First-principles data

Calculations on ring scission on Cu(111) (*cyclo[CH<sub>2</sub>CHCHCHCHCH] → *CH<sub>2</sub>CHCHCHCHCH) with RPBE//rev-vdW-DF2 (remark: not checked against measurements) yield a reaction energy for separately adsorbed reactants and products of 0.84 eV. With rev-vdW-DF2 on r²SCAN+rVV10 geometries, we obtain for the reaction Si-N + NH3 → Si-NH2 + H-N of one molecule with one Si-N bond in silicon-rich amorphous SiN:H network in which H makes up 13% of the atoms (Si<sub>52</sub>N<sub>56</sub>H<sub>16</sub> cell) (one Si–N bond (1.78 Å) chosen for a low-lying TS, with 3 N and 1 Si around the attacked Si and 3 Si around the leaving N, whose other bonds lie at 103° and 113° to it) (remark: the same calculation in r2SCAN+rVV10 missed its lab check on reaction energies; the glass is a bond-switching model) a reaction energy relative to the gas-phase molecule and the pristine glass (negative = exothermic) of -0.15 eV. Calculations on the reaction Ge-H* + SiMe3(NMe2) → Ge-SiMe3* + HNMe2 (SiMe3(NMe2) = (dimethylamino)trimethylsilane) on Si0.5Ge0.5(100), with OH on each dimer's Si and H on its Ge, on alternate sides of the row (1.22 nm² cell) with ωB97M-V//r²SCAN+rVV10 (remark: not checked against measurements; one random arrangement of the alloy) yield a reaction energy with the products still adsorbed, referenced to the separated reactants of -0.74 eV, an overall reaction energy, separated reactants to separated products of -0.04 eV and a desorption energy of the gaseous by-product of 0.70 eV. With rev-vdW-DF2, we obtain for Al(CH<sub>3</sub>)ClF(ads) → Al(CH<sub>3</sub>)Cl(ads) + F(ads) on Al-terminated γ-TiAl(110) (remark: this method puts whole depositions too far uphill) a reaction energy for separately adsorbed reactants and products of 0.39 eV. Calculations on the reaction SiI3N(CH3)2* → SiI2N(CH3)2* + I* on Si-terminated C54-TiSi2(111) with r²SCAN+rVV10//rev-vdW-DF2 (remark: not checked against measurements) yield a reaction energy for separately adsorbed reactants and products of -1.26 eV. Calculations on the reaction Al(dmap)(CH3)* → Al(CH3)* + dmap* on Al/Ni-terminated NiAl(110) (dmap: 1-dimethylamino-2-propoxide) with RPBE//rev-vdW-DF2 (remark: this method puts whole depositions too far uphill) yield a reaction energy for separately adsorbed reactants and products of 0.86 eV. Calculations on the reaction TiBr<sub>2</sub>* + H* → TiBr* + HBr* on Al-terminated Al<sub>3</sub>Ti(110) with rev-vdW-DF2 (remark: this method puts whole depositions too far uphill; the program warned about an electronic state) yield a reaction energy for separately adsorbed reactants and products of 2.00 eV. Calculations on the reaction O-Hf(OEt)3* → O-HfH(OEt)2* + MeCH=O (β-hydride elimination; following O-H* + Hf(OEt)4 → O-Hf(OEt)3* + EtOH; the grafted Hf is bonded to one O and one OH of the surface) on α-cristobalite SiO2(101) with 4.9 single silanols per nm² (1.63 nm² cell) with ωB97M-V//r²SCAN+rVV10 (remark: not checked against measurements) yield a reaction energy with products at infinite separation of 2.78 eV, a ΔE<sub>rxn</sub> (adsorbed products, before desorption) of 1.89 eV and a desorption energy of the gaseous product of 0.90 eV. With rev-vdW-DF2//r²SCAN+rVV10, we obtain for the reaction Mo(NMe2)4 → Mo(NMe2)3* + NMe2* (with one of the surface's OH2 pulled off it and onto the Mo in the product's settled form; Mo(NMe2)4 = tetrakis(dimethylamido)molybdenum) on amorphous Ta<sub>2</sub>O<sub>5</sub> surface with an OH density of 4.7 nm⁻² (slab cell with a surface area of 1.27 nm²) (remark: not checked against measurements; one patch of a glass that a learned potential made; the slab has a lower form) an energy change from isolated reactants to adsorbed products, surface annealed of -1.29 eV. With HSE06-D3(BJ)//r²SCAN+rVV10, we obtain for the etch step (*Ge)2SiF2 → the surface without it + SiF2(g) (SiF2 leaving; once the site has reacted with 1 F2; Ge in place of two of the site's Si neighbours) on silicon (100)-(2×1) with a single fluorine on each dimer atom (A = 1.18 nm² per surface cell) (remark: not checked against measurements) a surface reaction energy before product desorption of 2.41 eV. With optB88-vdW//rev-vdW-DF2, we obtain for cyclo[C(CH<sub>2</sub>CH<sub>3</sub>)(SiCl)CHCHCHCH]* → EtCp* + SiCl* on Si-terminated NiSi<sub>2</sub>(111) (remark: not checked against measurements) a reaction energy for separately adsorbed reactants and products of 0.14 eV. Calculations on the reaction O-H* + Hf(NEtMe)4 → O-Hf(NEtMe)3* + HNEtMe (Hf(NEtMe)4 = tetrakis(ethylmethylamido)hafnium) at a full inhibitor layer of acetic acid (bound by AcOH + OH* → C2H3O2* + H2O; 6.7 per nm²), less one molecule per cell, on amorphous HfO<sub>2</sub> surface with an OH density of 6.7 nm⁻² (slab cell with a surface area of 1.19 nm²) with HSE06-D3(BJ)//r²SCAN+rVV10 (remark: not checked against measurements; a surface atom is drawn up, over an unknown barrier; one patch of a glass that a learned potential made) yield a reaction energy with the products still adsorbed, referenced to the separated reactants of -0.49 eV.